Calculated properties

Calculations on a Ga dopant on a Ge site in tetragonal CaGe₂Pd₂ (I4/mmm) (25% Ga substitution) with DFT-PBE yield a lattice parameter along the a axis of 4.346 Å, a c-axis lattice parameter of 10.23 Å, an average distance from the dopant site to its 5 nearest neighbors of 2.541 Å and a relative variation of the volume per atom of 0.133 %.
Calculations on orthorhombic CN₂Zr₃ (Immm) with DFT-PBEsol yield an atomic volume of 12.1 Å3/atom.
Calculations on a neutral vacant Mg site (10-fold site) in orthorhombic As₂BiMg₆Sb (Fmm2) (30-atom supercell, elemental reference states) with PBE+D3(BJ) (remark: doubtful: it includes the strain energy of another functional's geometry) yield a defect formation energy of 0.82 eV.
With DFT (LDA), we obtain for a substitutional Y atom in bcc Li (1 out of 54) a DOS within ~0.4 eV of E_F of 0.534 states/eV per atom.
Calculations on orthorhombic O₄ScTa (Cmmm) with LAK yield a calculated maximum gap around the Fermi energy of 3.166 eV and a calculated energy of the lowest unoccupied state relative to the highest occupied state of 3.166 eV.
With DFT (r2SCAN), we obtain for the (11-20) surface of Cs2PtC2 (P-3m1) (8.6 Å film) an average nearest-neighbour interatomic distance of 2.154 Å, a distance between the top and bottom atomic planes of the slab of 5.736 Å and a smallest interatomic separation of 1.268 Å.
With DFT-PBEsol, we obtain for the (110) surface of NiCuSi (F-43m) (3.8 Å film) an average nearest-neighbour interatomic distance of 2.285 Å, a distance between the top and bottom atomic planes of the slab of 2.104 Å and a smallest interatomic separation of 2.228 Å.
With r2SCAN+rVV10, we obtain for a two-dimensional (2D) nanosheet of BiSb₂ScSe₂Te₄ an E_vac − E_CBM of 4.35 eV.
With DFT-PBEsol, we obtain for a neutral vacant La site (20-fold site) in monoclinic Ir₃La (C2/m) (36 atoms per supercell) an avg. 1NN radial relaxation around the defect (+ outward, − inward) of -0.067 Å and a maximum atomic displacement in the host lattice of 0.406 Å.
With DFT-PBE, we obtain for orthorhombic Ga₃InP₂Sb₂ (Fmm2) (remark: doubtful: it includes the strain energy of another functional's geometry) a ΔH_f of -0.19 eV per atom.
Calculations on the (010) monoclinic Al₆As₅P surface (Cm) (slab thickness = 18.1 Å) with HSE06@PBE yield an E_vac − E_CBM of 4.12 eV.
Calculations on a neutral vacant Na site (12-fold site) in hexagonal Be₃Na₂S₄ (P-6m2) (27 atoms per supercell) with PBEsol+D3(BJ) (remark: doubtful: the moment doesn't fit the electron count, so bands are partly filled on this k-mesh) yield a total spin moment per cell of 0.550 μ_B and a maximum local spin moment of 0.063 μ_B.